With RPBE at r2SCAN's lattice, we obtain for a pair made of the nitrogen interstitial and a phosphorus atom occupying a silicon lattice site in 4H-carborundum (space group P63mc) (4H polytype, charge +1, C1 symmetry, local vibrational mode: the 3rd highest of 4) (remark: may lie within the host's longitudinal optical band) a wave number within the harmonic approximation of 989 cm-1.

Calculations on an In atom (neighbours O at 2.14, 2.14, 2.15, 2.40 and 2.49 Å; H at 1.80 Å; nearest metal In at 3.16 Å; 1.8 Å from the defect) at an O vacancy holding one H (charge +1; as H on metal; the missing O was bonded to 3 In; nearest metals In at 2.0 Å, In at 2.5 Å, In at 3.2 Å, In at 3.3 Å and Ga at 3.5 Å) in a-In–Ga–Zn–O with cation ratio In:Ga:Zn = 3:2:1 with LAK on r2SCAN geometries (remark: such values missed their lab check, which had only other elements; a learned potential made the glass) yield a ¹¹⁵In quadrupole coupling C_Q (eQV_zz/h) of -320 MHz and a η_Q of 0.28.

With RPBE//r2SCAN+rVV10, we obtain for the etch step H2O2(g) → H2O (near the surface, with no covalent bond to it) + O (on its neighbour Si and a further Si), with the surface's Si-Si parted (the first reaction of H2O2 near the Ge-Si back bond of (*Si)2(*SiH)GeH) on Si0.5Ge0.5(100)-(2×1), with one H on each dimer atom (near the site: one Si atom starts bonded to Si at 2.35, Ge at 2.38, Ge at 2.40, Ge at 2.41 Å, 1.22 nm² cell) (remark: not checked against measurements; one random arrangement of the alloy) an adsorption energy E_ads prior to reaction, with negative values for exothermic adsorption of 0.12 eV and a reaction energy with the separated reactants as the zero of energy of -4.06 eV.

With PBE0-D3(BJ)/SMD//B3LYP-D4, we obtain for Ti–O bond cleavage in Ti(OH)3-OTi(OH)3 (a cluster model of TiO2) by HF2⁻ in aqueous solution (6 further explicit waters, etchant at 1 mol/L, a path on which the metal first binds the new group) (remark: this method missed its lab check; the change with temperature is unreliable; a lower path may exist; the metal has fewer neighbors than in many solids, so may react far more easily than its film; the metal may hold too few waters; ωB97M-V's barriers on metals are below measured ones; forms with a further bridge, which can be much lower, were left out) a log₁₀(k_TST/s⁻¹) per bond (80 °C, [etchant] = 1 M) of 7.0.

With ωB97X-D3(BJ), we obtain for the prereaction complex for gas-phase formation of SiBr(NH2)3 and HBr from SiBr2(NH2)2 and NH3 by protonolysis (singlet) a distance between the H and Br atoms that become bonded in the reaction of 2.58 Å and a Mayer bond order of the H–Br bond formed in the reaction of 0.04.

With binary-encounter-Bethe (BEB) theory on G0W0 levels//ωB97X-D3(BJ), we obtain for gaseous Mn(iPr-amd) (name: (N,N'-diisopropylacetamidinato)manganese) (remark: not checked against measurements) a maximum total ionisation cross section by electron impact of 31.2 Å² and an incident electron energy at maximum ionization cross section of 74 eV.

With r2SCAN, we obtain for I-doped SnO2 (P42/mnm, 3.12% of O sites substituted, 1.7×10²¹ cm⁻³) (periodic array of neutral dopants, at the undoped r2SCAN lattice, site symmetry m, no spin-orbit coupling) (remark: not checked against measurements; the host is distorted throughout the cell; another form is close in energy, and other methods may prefer it) a VBM energy of the doped crystal relative to the pristine VBM, after alignment at the host cores of -0.225 eV, an unfolded weight at the valence band edge E_v of 65 %, an iodine character of the valence band edge of 4.9 %, a host-core-aligned shift of the conduction band minimum (CBM) with doping of 0.043 eV, a spectral weight P_Km(k) of the conduction band edge state of 92 % and an I character of the CBM of 3.5 %.

Calculations on the transition state for gas-phase ligand exchange between Rh(C2H5)2Cl and Zn(C2H5)2 to give Rh(C2H5)3 and Zn(C2H5)Cl (singlet path) with ωB97X-D3(BJ) yield a Rh-H Mayer bond order (extra bond between the reactants) of 0.17, a carbon–zinc interatomic distance for the additional bond joining the reactants of 2.30 Å, a C-Zn Mayer bond order (extra bond between the reactants) of 0.33, a hydrogen–zinc interatomic distance for the additional bond joining the reactants of 2.02 Å, a H-Zn Mayer bond order (extra bond between the reactants) of 0.12 and a Hirshfeld charge of the first reactant fragment of -0.26 e.

With ωB97M-V/SMD//B3LYP-D4, we obtain for the aqueous cleavage of the Zr-O bond of Zr(OH)3-OZr(OH)3 (a cluster model of ZrO2) by H3PO4 (no further explicit waters, etchant at 1 mol/L, a path on which the metal first binds the new group) (remark: this method missed its lab check; includes the metal's uptake of water; the metal may hold too few waters; forms with a further bridge, which can be much lower, were left out) a ΔG(I4) relative to reactants at infinite separation, bond intact, new group other than water on the metal, 25 °C of -75.2 kJ mol⁻¹, a G_rel of the 5th TS (Zr-O bond scission, T = 25 °C, referenced to separated reactants) of -34.7 kJ mol⁻¹ and a relative free energy of the product complex (PC) at 25 °C, with the sum of the isolated reactants set to zero of -38.8 kJ mol⁻¹.

Calculations on a freestanding Hf0.5Zr0.5O2 membrane with (011) faces and 16 cation layers, derived from the polar oIII polymorph (Pca2_1) (polar axis c, Hf and Zr in alternate planes, bare) with one-shot HSE06 on r2SCAN+rVV10 orbitals and geometries (remark: not checked against measurements; unsure, as the film's gap is nearly or fully closed in r2SCAN+rVV10; includes the effect of the field from its faces' net charge; it may have no barrier to the lower form; only metastable) yield a slab energy in excess of the bulk crystal divided by the total area of both surfaces of 1.869 J/m² and an energy difference E − E_m (m: bulk monoclinic P21/c phase) of 339.4 meV per cation.

With RPBE, we obtain for a single Ti adatom on bare β-Mo2N(001) (remark: the same calculation in r2SCAN+rVV10 missed its lab check on barriers) a lowest hopping diffusion barrier of 0.505 eV.

Calculations on HfH(CH3O)3 + H2 → HfH2(CH3O)2 + CH3OH (gas-phase protonolysis) with CCSD(T)//ωB97X-D3(BJ) (remark: the same calculation in ωB97M-V missed its lab check on activation energies; the saddle lies below the separated products; its basis overbinds saddles with such heavy atoms, so the barrier is probably too low) yield an enthalpy barrier at 298 K with respect to the free reactants on the singlet potential energy surface of 136.8 kJ mol⁻¹.

Calculations on a bismuth atom occupying an antimony lattice site in orthorhombic diantimony triselenide (space group Pnma) (on the 4c site with 6 Se neighbours at a mean 2.95 Å) with HSE06 yield a nearest-neighbor Bi-Se distance (charge state +2) of 2.77 Å and a displacement of Bi from the lattice site in charge state +2 of 0.51 Å.

Calculations on N on O's site next to Zn on Ga's site in InGaZnO4 (space group P2/m) (with its cations ordered, on the O site with 1 Ga + 3 In neighbours at a mean 2.15 Å, net spin 1 μB at charge +3 and 2 μB at charge +2, in a metastable form at charge +2) with DD-r2SCAN (remark: it has rearranged away from the named sites; an unsure charge correction; such barriers missed their lab check, and real ones can be far lower) yield a classical activation energy for hole capture at charge +2, from the CC diagram of 1.15 eV.

With HSE06 on r2SCAN geometries, we obtain for an O atom (bonded to 1 In and 3 Zn at 1.92 to 2.13 Å) in a-InZnO (In:Zn = 1:3) (defect-free, quenched sample 6) (remark: such values missed their lab check; a learned potential made the glass; the sign means little, as η is near 1) an electric quadrupole coupling constant C_Q of the O-17 nucleus of -2.04 MHz.

With r2SCAN, we obtain for an O atom (bonded to 1 In, 1 Ga and 2 Zn; 3.78 Å from the defect) at an O vacancy with one H 2.2 Å away (charge -1; as H on metal; the missing O was bonded to 2 In and 1 Zn; the metals nearest to the vacant site are Zn at 1.7 Å, In at 2.0 Å, In at 2.4 Å, Zn at 2.9 Å and Ga at 3.5 Å) in a-In–Ga–Zn–O with cation ratio In:Ga:Zn = 2:1:2 (remark: not checked against measurements; a learned potential made the glass; metals trap two of the electrons, and in HSE06 such forms are almost never as stable as charge +1; without the cell's charged background, about 0.2 eV higher per unit of positive charge; with the core hole its sign may differ) an initial-state O 1s binding energy relative to the average for oxygen in the defect-free film of 0.06 eV and a ΔE_B(O 1s, initial state) with respect to the same site in the defect-free cell of 0.37 eV.

With RPBE on r2SCAN geometries, we obtain for Ga on W's site in amorphous W50Si20N30 (mean over sites) (remark: not checked against measurements; a learned potential made the glass; some hops differ from the host atom's; only 2 sites gave a value; sites were chosen for an easy hop of the host's atom) a dopant–vacancy pair binding energy, adjacent W vacancy, positive if attractive of 0.49 eV and a vacancy-hop activation energy relative to W self-diffusion (migration barrier difference minus binding energy) of -1.70 eV.

Calculations on a pair made of the copper interstitial and a hafnium atom occupying a silicon lattice site in alpha-quartz silicon(IV) oxide (charge 0, spin 1/2, about C1 symmetry, nucleus: O with 2 Si at 1.63 to 1.64 Å and 1 Cu at 2.17 Å, 2.17 Å from the atom with the most spin) with DD-PBE0 on HSE06 geometries (remark: this charge is never the stable one) yield a ¹⁷O hyperfine coupling (A_xx + A_yy + A_zz)/3 of -21.4 MHz, an axial component of the ¹⁷O hyperfine tensor, (A∥ − A_iso)/2 of -1.86 MHz, a ¹⁷O nuclear quadrupole coupling e²Qq/h of -5.27 MHz and a N↑ − N↓ in the atom's Voronoi cell of 0.016 electrons.

With r2SCAN, we obtain for the C-doped Σ11(332)[1-10] symmetric tilt grain boundary in bcc W (1.06 solute atoms per nm²) (remark: this method missed its lab check) a segregation energy at the most stable site, relative to the most stable site in bulk W (negative = bound) of -2.80 eV.

Calculations on 6-atom Re nanocluster on adsorbate-free beta-Si3N4(0001) (unreacted with the surface) with HSE06+D3(BJ)//r2SCAN+rVV10 (remark: the same calculation in r2SCAN+rVV10 missed its lab check; the surface is metastable, as it has a lower form) yield an energy of the heaped or upright form relative to the flat-lying form of -0.07 eV.

Calculations on the recoil ejection of O from the surface of fluorinated MgO(111), with 13.1 bridging F per nm² (kick along the outward normal to the O atom, which has 6 O-Mg bonds to the surface and lies 2.18 Å below the highest atom, 0.91 nm² cell at 0 K) with HSE06 on r2SCAN geometries (remark: not checked against measurements) yield an energy cost of removing a neutral oxygen atom with all atomic positions fixed of 9.69 eV.

With LAK, we obtain for Ti on Hf's site in a stack of monoclinic HfO2(010) between Mo(110) electrodes with 5.6 more O per nm² (10.5 Å from the electrode's outer plane at interface 2, in the monoclinic HfO2, at a site bonded to 7 O, 9.4×10¹³ per cm²) (remark: one site in one model; a level is partly filled, so the charge isn't a whole one) an electron transfer to the electrode from the defect (QTAIM/Bader), number of electrons of -0.17 and a Bader charge of the Ti atom of 2.28 e.

Calculations on an O atom (bonded to 5 Zn; to 4 Zn without the defect; 3.34 Å from the defect) at interstitial H (charge -1; as a hydroxyl; nearest metals Zn at 2.4 Å, Zn at 2.6 Å, Zn at 2.6 Å, Zn at 2.6 Å and Zn at 2.7 Å) in a-GaZnO (Ga:Zn = 1:2) with r2SCAN (remark: not checked against measurements; a learned potential made the glass; metals trap two of the electrons, and in HSE06 such forms are almost never as stable as charge +1; includes a lasting rearrangement of the glass; without the cell's charged background, about 0.2 eV higher per unit of positive charge; with the core hole its sign may differ) yield an initial-state O 1s binding energy relative to the average for oxygen in the defect-free film of -0.16 eV and a ΔE_B(O 1s, initial state) with respect to the same site in the defect-free cell of -0.16 eV.

Calculations on the band of the Ga-O stretch of O bonded to Ga and Si (mixed with the Si-O stretch of O bonded to Ga and Si; one mode per cell) at the reacting site after the step O-H* + SiMe3(NMe2) → O-SiMe3* + HNMe2 on GaAs(110) with 1 ML OH atop surface Ga and 1 ML H atop surface As (one per site) (1.4 nm² cell) with r2SCAN+rVV10 (remark: not checked against measurements; the product may have lower forms) yield an out-of-plane IR intensity per cell of 0.3 km/mol.